Computed values

- Pr2NiTiO6 (P21/c): r²SCAN+U volume 12.1 Å³/atom
- PtO (P42/mmc): HSE06 with spin-orbit coupling E_inv (HSE06, negative for inverted bands) 0.97 eV, energy gap E_g from HSE06 with spin-orbit interaction 0.97 eV
- Zr3Co3Al (Cmcm): anisotropic Eliashberg theory in r²SCAN r2SCAN superconducting critical temperature from the anisotropic Eliashberg equations 0.9 K
- Nd2IrAg (P21/m), (100) surface: PBEsol γ_surf 0.88 J/m²
- Hg3ZnTe4 (I-42m), temperature: 300: Boltzmann equation in PET-MAD, on a structure that the potential relaxed and DFT didn't mean lattice thermal conductivity κ_L at 300 K (BTE, machine learning potential) 1.06 W/m·K, lattice thermal conductivity (LTC) along the highest-LTC direction, MLFF-based BTE, 300 K 1.08 W/m·K, min. principal κ_L (300 K, BTE, MLIP) 1.02 W/m·K, highest-to-lowest directional ratio of lattice thermal conductivity κ_l at 300 K obtained by solving the BTE with a machine learning potential (MLP) 1.06, orientation-averaged phonon thermal conductivity at 300 K excluding phonon-isotope scattering (BTE with MLIP force constants) 1.06 W/m·K, average fractional linewidth Γ/ω at T = 300 K from the phonon BTE with an ML potential 5.71 %
- Hf6ON2 (P-31m): r2SCAN e-ph-limited resistivity at 300 K, minimised over current direction 108.18 μΩ-cm
- CdInSbTe (Pmn21), (010) facet: r2SCAN γ_surf 0.25 J/m²
- Cu2GaAlSe4 (I-4): strained cells' stresses (r²SCAN+rVV10) longitudinal elastic modulus (AMSET input) 117 GPa
- SrAcCrO4 (I4mm): r²SCAN, Reuss's bound at 300 K bulk modulus (Reuss bound) at 300 K calculated with r²SCAN 143.0 GPa
- In3GaBi4 (P-43m): G0W0@r²SCAN G0W0 quasiparticle lifetime of electrons 2 eV above the Fermi level 9.1 fs, inelastic mean free path (IMFP) of 2 eV electrons from G₀W₀ 5.6 nm, inelastic mean free path (IMFP) of 5 eV electrons from G₀W₀ 1.32 nm, hot-hole lifetime at 2 eV (G0W0) 3.9 fs, hot-hole inelastic mean free path λ_h at 2 eV from one-shot GW 2.2 nm
- MgGeP2 (I-42d): r²SCAN+rVV10 κ_L along a at 300 K (BTE, r2SCAN) 21.69 W/m·K, κ_lat,b (300 K, BTE, r2SCAN) 21.69 W/m·K, phonon thermal conductivity along the c axis at 300 K from r2SCAN Boltzmann transport calculations 24.85 W/m·K, phonon mean free path at 50% cumulative lattice thermal conductivity at 300 K (BTE, r2SCAN) 186.1 nm, direction-averaged phonon thermal conductivity of the isotopically pure crystal at 300 K from the Boltzmann transport equation with r2SCAN 23.94 W/m·K, fractional four-phonon contribution to the inverse lifetime of heat-carrying phonons at 300 K from Boltzmann transport theory at the r2SCAN level 6.9 %
- K3AuTe (Pnma), (010) facet: r2SCAN γ_surf 0.21 J/m²
- Ruddlesden–Popper Sr3Ti2O7 (I4/mmm), temperature: 300: Boltzmann equation in PET-MAD, on a structure that the potential relaxed and DFT didn't mean lattice thermal conductivity κ_L at 300 K (BTE, machine learning potential) 4.58 W/m·K, lattice thermal conductivity (LTC) along the highest-LTC direction, MLFF-based BTE, 300 K 5.33 W/m·K, min. principal κ_L (300 K, BTE, MLIP) 3.08 W/m·K, highest-to-lowest directional ratio of lattice thermal conductivity κ_l at 300 K obtained by solving the BTE with a machine learning potential (MLP) 1.73, orientation-averaged phonon thermal conductivity at 300 K excluding phonon-isotope scattering (BTE with MLIP force constants) 4.59 W/m·K, average fractional linewidth Γ/ω at T = 300 K from the phonon BTE with an ML potential 4.46 %
- CrB-type SrSi, gap: HSE06, wavelength: 260, period: 100, width: 30, height: 150: Meep, on r²SCAN WGP extinction ratio at λ = 260 nm 25.9 dB, transmittance of the wire-grid polarizer at 260 nm 48 %
- Na2UTeO7 (Ama2): Boltzmann equation in r²SCAN fractional contribution of intermode tunnelling to κ_ph at T = 300 K from the phonon Boltzmann equation in r2SCAN 28.51 %, lattice thermal conductivity anisotropy ratio κ_max/κ_min at 300 K (BTE, r2SCAN) 1.71, smallest principal value of the lattice thermal conductivity tensor at 300 K from the Boltzmann transport equation with r²SCAN 1.04 W/m·K, r2SCAN Boltzmann-equation mean phonon linewidth relative to frequency at 300 K 6.10 %, BTE-calculated mean phonon thermal conductivity κ_ph at 300 K using the r²SCAN functional 1.46 W/m·K
- Ca3Mg2Ni13 (R-3m), (10-17) facet: r²SCAN+rVV10 γ_surf 1.79 J/m²